First-principles data

| formula | symmetry | case | functional | result |
|---|---|---|---|---|
| Ta-W compound Ta5W3 | Im-3m | - | LDA | DOS within ~0.4 eV of EF 0.936 states/eV per atom |
| Zn2AlTe4 (zinc aluminum telluride) | P-42m | Cd-for-Al substitution (Cd_Al), substituted fraction x = 1/4 | r²SCAN+SOC | DOS within ~0.4 eV of EF 0.523 states/eV per atom |
| Fe-Pt-Ni compound Fe2Pt5Ni3 | P4/mmm | Ir-for-Pt substitution (Ir_Pt) (site 2 of 3), Ir doping level: 10% | r²SCAN+rVV10 | DOS within ~0.4 eV of EF 0.888 states/eV per atom; DOS spin polarization near EF -53.61 %; total spin magnetic moment of the cell 22.37 μ_B; highest spin magnetic moment among all atomic sites 3.287 μ_B |
| ordered Hf0.5Ti0.5Se2 | P2/m | Ta-for-Ti substitution (Ta_Ti), substituted fraction x = 1/4 | r²SCAN+D3(BJ) | DOS within ~0.4 eV of EF 0.327 states/eV per atom |
| PdPtNi2Ge2 (palladium platinum nickel germanide) | P4mm | Ga-for-Ge substitution (Ga_Ge) (next to 4 Ni, 1 Pd and 4 Pt), substituted fraction x = 1/8 | HSE06 | DOS within ~0.4 eV of EF 0.121 states/eV per atom |
| Nb3MoS7Se | R3m | neutral S-site vacancy (V_S) (site 1 of 7), 36-site supercell | r²SCAN+rVV10 | DOS within ~0.4 eV of EF 0.609 states/eV per atom |
| YPd2Zn4 | P42/mnm | neutral Pd vacancy, 28-atom cell | SOGGA | DOS within ~0.4 eV of EF 0.397 states/eV per atom |
| Hf-Rh-Ni-Ga compound Hf3Rh2NiGa3 | P31m | neutral Rh-site vacancy (V_Rh), 27-site supercell | r²SCAN+SOC | DOS within ~0.4 eV of EF 0.494 states/eV per atom |